First-principles data

We ran r2SCAN+rVV10 on RP-phase Sr4Ti3O10 co-doped with 2 K at the Sr site and 2 Ta at the Ti site per 2 f.u. (lowest in energy of the arrangements tried, cell shape and volume relaxed, space group C2) (remark: not checked against measurements; the Ruddlesden-Popper cell can't hold tilts that may lower it) and found that its Sr effective coordination number is 10.3, its maximum displacement of strontium atoms from their ideal sites is 0.11 angstrom, its mean bond distance around Ti is 1.946 angstrom, its minimum bond length around Ti is 1.784 angstrom, its Ti effective coordination number is 5.7 and its maximum displacement of titanium atoms from their ideal sites is 0.22 angstrom. We ran HSE06 ΔSCF on r2SCAN geometries on an As dopant on a Ge site paired with a vacant O site in rutile GeO2 (space group P42/mnm) (charge -1, atom: Ge with 5 O at 1.91 to 1.96 Å, 1.8 Å from the defect) (remark: such values missed their lab check) and found that its Ge 2p core-level shift relative to the perfect crystal is -1.30 eV. We ran ωB97M-V/SMD//B3LYP-D4 on the aqueous cleavage of the Si-Si bond of SiF3-SiH2BH3⁻ (a cluster model of boron-doped silicon) by HF (3 further explicit waters, etchant at 1 mol/L) (remark: this method missed its lab check) and found that its electronic energy change on forming the reactant complex from the isolated reactants is -24.1 kJ mol⁻¹ and its ΔEel(separated reactants → product complex) is -157.0 kJ mol⁻¹. When Rh interstitial in a-GeSe (charge: 0, configurational average over supercells) is calculated with r²SCAN (remark: a learned potential made the glass; charge or spin leaves the guest in some cells), the Bader charge on the rhodium (Rh) atom at the migration transition state is -0.22 e, the saddle-point net spin moment for migration is 1 Bohr magnetons, the nearest-neighbor distance of Rh at the transition state of migration is 2.41 angstrom and the network deformation energy of the glass in the activated state of the diffusion hop is 1.83 eV. When gaseous ZrCl2(NEtMe) (name: dichloro(ethylmethylamido)zirconium) is calculated with binary-encounter-Bethe (BEB) theory on G0W0 levels//ωB97X-D3(BJ) (remark: not checked against measurements), the Maxwellian EII rate coefficient at kT_e = 2 eV is 9.4e-16 m³/s, the Maxwellian EII rate coefficient at kT_e = 3 eV is 6.2e-15 m³/s, the Maxwellian EII rate coefficient at kT_e = 5 eV is 3.6e-14 m³/s and the Maxwellian EII rate coefficient at kT_e = 10 eV is 1.7e-13 m³/s. When the gas-phase ligand exchange SnCl2 + Ga(CH3)3 → Sn(CH3)Cl + Ga(CH3)2Cl is calculated with ωB97X-D3(BJ), the R_Sn–Cl (reacting bond in reactant 1) is 2.35 angstrom, the Sn-Cl Mayer BO (reacting bond, reactant 1) is 1.01, the atomic charge of Sn in the first reactant from Hirshfeld population analysis is 0.49 e, the separation between the Ga and C atoms of the second reactant's reacting bond is 1.97 angstrom, the Mayer bond order of the reacting Ga-C bond in the second reactant is 1.03 and the net atomic charge of Ga in the second reactant from Hirshfeld analysis is 0.52 e. When an ordered monolayer of the phosphonic acid C18H39O3P (R-PO(OH)2 → RPO3H* + H*, R = octadecyl, H* on a surface anion) on bare RuO2(110) surface (molecules packed at 3.4 per nm², 2 to a cell) is calculated with optB88-vdW on rev-vdW-DF2 geometries (remark: this kind of calculation missed its lab check; r2SCAN+rVV10's magnetism here may be an artefact; such changes were mostly too negative; noisy by about 0.05 eV; a proton has passed between the heads, so the equation gives their average form; without spin, though the layer may be magnetic), the work function difference (coated minus uncoated) is -0.53 eV. We ran r2SCAN+rVV10 on Sc- and P-codoped o-HfO2 (Pca2₁), Sc at 3.12% and P at 3.12% of the cation sublattice (zero stress, single Hf30ScPO64 SQS, single domain, axis 1 ∥ long axis, axis 3 ∥ P (fluorite reference)) and found that its piezoelectric tensor component e33 at fixed internal coordinates is 0.57 C m⁻², its internal-strain part of the piezoelectric stress constant e33 is -1.82 C m⁻² and its clamped-ion C33 is 449 GPa. We ran LDA on monoclinic (P21/c) ZrO2 with La on 12.5% of the cation sites and Mo on 6.25% of the cation sites (stress-free, one quasi-random Zr26La4Mo2O64 cell) (remark: the monoclinic phase is strongly distorted) and found that its tr(ε^S)/3 (static, relative) is 26.1, its smallest principal static relative permittivity, strain-clamped is 20.4, its middle principal static relative permittivity at fixed strain is 26.9 and its ε_max^S (static, largest principal value) is 31.1. When the band of the symmetric B-Cl stretch of Cl bonded to B (mixed with the Si-B stretch of B bonded to two Cl and Si; motion of the slab's own bonds; the lower in wavenumber of 2 such; one mode per cell) at the reacting site after the step Si-H* + BCl3 → Si-BCl2* + HCl on H–Si(100)(2×1) with one Si–H bond per dimer atom (1.2 nm² supercell) is calculated with GGA-PBEsol (remark: the product may have lower forms), the average interatomic distance in the bonds that stretch is 1.748 angstrom. When O vacancy close to the Ge(001)/HfO2 interface (0.2 Å into the amorphous HfO2 from interface 2, the lower (001) face of Ge against HfO2, at a site bonded to 2 Ge + 1 Hf) is calculated with HISS (remark: one site in one model; one charge is only metastable; includes a wider rearrangement of the stack; a lower structure may be missing; the same calculation in HSE06 missed its lab check), the ε(+2/0) − E_VBM, Ge is -0.29 eV. When Zn migration by the interstitial mechanism in NbN (space group P-6m2) is calculated with r²SCAN, the q_Bader(Zn) at the transition state is 0.41 e, the transition-state zinc magnetic moment is 0 Bohr magnetons, the relaxation volume at the saddle point is 23.4 Å³, the nearest zinc-nitrogen distance at the transition state is 1.85 angstrom and the nearest zinc-niobium distance at the transition state is 2.27 angstrom. When CdTe (F-43m) with Al on 3.12% of the Cd sites (4.5×10²⁰ cm⁻³) (periodic array of neutral dopants, at the undoped r2SCAN+rVV10 lattice, no spin-orbit coupling) is calculated with HSE06 on r2SCAN geometries (remark: this method missed its lab check), the calculated energy gap change due to doping, between the band edges of host character is -0.061 eV. We ran HISS on Sn on Ga's site next to a vacancy of Ga in zinc-blende GaAs (space group F-43m) (net spin 2 μB at charge 0 and 1 μB at charge -1) (remark: the carrier changes its orbital on the way; from an extrapolated curve; such barriers missed their lab check, and real ones can be far lower) and found that its ΔEb for electron capture, q = 0 (classical, from potential energy curves along the configuration coordinate) is 0.67 eV. We ran GGA-PBEsol on the band of the O-H stretch of OH bonded to Hf (mixed with the O-H stretch of OH bonded to Hf and In; one mode per cell) at the reacting site after the step Hf-O-H* + InMe3 → Hf-O-InMe2* + CH4 (earlier: HfCl4 binds at O-H and loses Cl as HCl, then H2O replaces the grafted group's Cl with OH, releasing HCl (three times)) on (101)-oriented alpha-cristobalite SiO2 with 4.9 Q3 Si-OH surface sites per nm² (1.6 nm² supercell) (remark: the product may have lower forms) and found that its average interatomic distance in the bonds that stretch is 0.969 angstrom. When the etch step (*Ge)2GeF2 + Br2(g) → (*Ge)GeBrF2 + *GeBr (Br2 breaking the Ge-Ge back bond; once the site has reacted with 1 F2) on Ge(111) with one F on each top Ge atom (surface unit cell of 1.25 nm²) is calculated with r2SCAN+rVV10 (remark: not checked against measurements; a ligand bridges two atoms, which the equation doesn't show; an adsorbed atom starts beneath the surface; other bonds change too), the E(product) − E(separated reactants) is -1.07 eV. When the etch step CF3I(g) → CF3 (on 1 S) + I (on 1 Zn) (CF3I breaking its C-I bond) on bare ZnS(110) of the F4̄3m zinc-blende polymorph (surface unit cell of 1.22 nm²) is calculated with r2SCAN+rVV10 (remark: not checked against measurements), the binding energy of the reactant on the surface before reaction (negative if bound) is -0.58 eV and the E(product) − E(separated reactants) is -1.00 eV. When the gas-phase reaction of Rh(Me-amd)(CO)2 with CH3CH2I by oxidative addition to form Rh(Me-amd)(C2H5)I(CO)2 (Me-amd: N,N'-dimethylacetamidinate) is calculated with transition-state theory with Eckart tunneling on PBE0-D3(BJ)//ωB97X-D3(BJ) (remark: the same calculation in ωB97M-V missed its lab check on rates; may be far slower at low pressure; backside and radical paths weren't searched), the log10 k_HPL at 100 °C (k in cm³/molecule/s) is -36.8, the log10 k_HPL at 200 °C (k in cm³/molecule/s) is -32.3, the log10 k_HPL at 300 °C (k in cm³/molecule/s) is -29.4 and the log10 k_HPL at 400 °C (k in cm³/molecule/s) is -27.3. We ran HSE06 (relaxed in HSE06) on interstitial F in non-crystalline In-Ga oxide of metal ratio In:Ga = 1:2 (site where it relaxes to a fluoride ion in the -1 charge state, d(F–Ga) = 1.98 Å, d(F–In) = 2.17, 2.29 Å, EF = EC, μ_F = ½E(F2)) (remark: a learned potential made the glass; not checked against measurements; one site in one model; includes a lasting rearrangement of the glass) and found that its charged-state formation energy (q = -1) is -3.04 eV. We ran r2SCAN ΔSCF on a B substitutional paired with a Si substitutional in diamond (C) (charge +1, atom: C with 1 B at 1.53 Å and 3 C at 1.53 to 1.61 Å, 1.5 Å from the defect) (remark: such values missed their lab check; one k-point can split like atoms by about 0.3 eV) and found that its initial-state component of the carbon 1s XPS chemical shift, referenced to the defect-free host is 0.64 eV. When the reaction H2* → 2 H* on Al-terminated γ-TiAl(110) precovered with 7.3 I per nm² (1.37 nm² surface supercell) is calculated with harmonic transition-state theory on optB88-vdW//rev-vdW-DF2 (remark: the same calculation in rev-vdW-DF2 missed its lab check on clean surfaces' barriers; the surface itself rearranges; the layer rearranges into a lower form than its reference; an adsorbed state may be short-lived; counts from the reactant's rearranged layer; the search may have missed a lower arrangement of the layer; may include a further rebuilding of the surface; the saddle is mainly another motion than the bond's breaking), the 200 °C forward rate constant, log10(k/s⁻¹) is 1.0, the 300 °C forward rate constant, log10(k/s⁻¹) is 2.6, the 400 °C forward rate constant, log10(k/s⁻¹) is 3.7 and the log10(k_rev/s⁻¹) at 300 °C, per site at unit coverages is -9.1. When the reaction Ir(cod)(Cp)* → Ir(Cp)* + cod* on Ir(211) precovered with 7.7 NH per nm² (1.82 nm² cell, cod: 1,5-cyclooctadiene) is calculated with RPBE//rev-vdW-DF2 (remark: DFT didn't follow the whole path), the apparent activation barrier, referenced to the gas-phase reactant is 2.69 eV. When Rh in an interstitial position in monoclinic HfO2 (space group P21/c) (charge +2, spin 1/2, about Ci symmetry, nucleus: O with 1 Rh at 2.01 Å and 3 Hf at 2.16 to 2.19 Å, 2.01 Å from the atom with the most spin, mean of 2 alike) is calculated with r2SCAN on HSE06 geometries, the ¹⁷O quadrupole coupling constant is -4.70 MHz and the Voronoi spin population of the atom is 0.000 electrons. We ran r2SCAN with a full core hole on an O atom (of a hydroxyl; neighbours Ga at 1.88 Å (which has 4 O), Ga at 1.96 Å (4 O); H at 0.991 Å; 0.99 Å from the defect) at interstitial H (charge +1; as a hydroxyl; nearest metals Ga at 2.4 Å, Ga at 2.4 Å, In at 2.9 Å, In at 3.1 Å and Ga at 3.1 Å) in non-crystalline In–Ga–Zn oxide with [In]:[Ga]:[Zn] = 2:2:1 (broadened by 1 eV, energy scale aligned to the experimental peak of ZnO) (remark: not checked against measurements; a learned potential made the glass) and found that its peak absorption cross section at the oxygen K edge (1st peak out of 2) is 1.36 Mb and its O K-edge XAS peak cross-section (peak 2 of 2) is 1.28 Mb. When the ligand transfer F* + B(CH3)3 → CH3* + BF(CH3)2, which hands CH3 to a top Al atom (originally bonded to 6 F) on six-coordinate site of α-AlF3(01-12) (surface unit cell of 1.92 nm²) is calculated with ωB97M-V//r2SCAN+rVV10 (remark: not checked against measurements), the relative energy of the most stable bound configuration found, referenced to the separated reactants is -1.00 eV and the reaction energy from the most stable bound state found to the separated products is 1.46 eV. We ran rev-vdW-DF2 on the band of the Si-N stretch of NH2 bonded to Si (mixed with the motion of the slab's own bonds; 3 modes per cell) at the reacting site after the step N-H* + Hf(MeCp)2Me(OMe) → N-Hf(MeCp)2(OMe)* + CH4 on β-Si3N4(0001) with 6.0 NH2 and 6.0 NH per nm² (1.5 nm² cell) (remark: not checked against measurements; the product may have lower forms) and found that its surface-normal component of the infrared intensity per cell is 2.2 km/mol. We ran BEEF-vdW on rev-vdW-DF2 geometries on an ordered monolayer of the amine C8H19N (R-NH2 → RNH2*, R = octyl) on bare Nb(110) (4.34 molecules per nm², 1 per cell) (remark: this kind of calculation missed its lab check; such changes were mostly too negative) and found that its work function difference (coated minus uncoated) is -2.54 eV. When an O atom (bonded to 2 Ga and 1 Zn; 3.15 Å from the defect) at an O vacancy (charge 0; the missing O was bonded to 3 Ga; nearest metals Ga at 1.4 Å, Ga at 1.5 Å, Ga at 2.8 Å, Ga at 3.4 Å and Ga at 3.6 Å) in amorphous oxide of Ga and Zn in the atomic ratio 2:1 is calculated with HSE06 on r2SCAN geometries (remark: such values missed their lab check; a learned potential made the glass; includes a lasting rearrangement of the glass), the oxygen-17 quadrupolar coupling C_Q is 6.18 MHz. When the etch step F(g) → F (on its neighbour Si), with the surface's C-Si parted (the first reaction of F• near the C-Si back bond of (*Si)3CF) on F-terminated 4H-SiC(000-1), one F per top C atom (surface unit cell of 0.98 nm²) is calculated with r2SCAN+rVV10 (remark: not checked against measurements; on the hexagonally stacked one of this polytype's two terraces), the binding energy of the reactant on the surface before reaction (negative if bound) is -0.11 eV and the E(product) − E(separated reactants) is -2.35 eV. We ran rev-vdW-DF2 on r2SCAN+rVV10 geometries on the reaction W-O + HBr → W-Br + H-O of one molecule with one W-O bond in non-crystalline WO3 (site-averaged over 2 representative bonds) (remark: the same calculation in r2SCAN+rVV10 missed its lab check on reaction energies; a learned potential made the glass; its cells are open ones, with large voids; the search is unsure in glasses with a metal; many such bonds gave no path; at some sites the attacked bond doesn't fully break) and found that its net reaction energy E_rxn (reference: molecule in vacuum and empty glass matrix, negative values favorable) is -0.25 eV. We ran rev-vdW-DF2 on an ordered monolayer of the carboxylic acid C19H38O2 (R-COOH → RCOO* + H*, R = octadecyl, H* on a surface anion) on bare GaN(10-10) surface (molecules packed at 3.04 per nm², 1 to a cell) (remark: not checked against measurements) and found that its energy of reaction per attached molecule starting from the unfunctionalised substrate and the gas (negative if downhill) is -4.80 eV and its grafting energy per unit area from the vapour onto the ungrafted surface (negative = favourable) is -14.6 eV/nm². We ran GGA-PBEsol on a cluster of 2 In atoms on the clean rutile TiO2(110) surface (most favorable adsorption geometry found, cluster unreacted with the surface) (remark: the same calculation in r2SCAN+rVV10 missed its lab check; the program warned about an electronic state; depends on the slab's thickness) and found that its Eb = [n E_adatom/slab − E_cluster/slab − (n − 1) E_slab]/n is -0.19 eV, its E_(N−1) + E1 − EN (adsorbed clusters and isolated adatom) is -0.39 eV and its cohesive energy per atom of the adsorbed cluster, including its bonding to the surface, vs. free atoms (positive = bound) is 2.49 eV.